First-principles data

Si: the Si(001) surface with 1 Ge, 4 O and 1 H added, and 1 Si removed, structure b8ce52 was studied in PBEsol, where its energy relative to the starting structure equals -5.08 eV.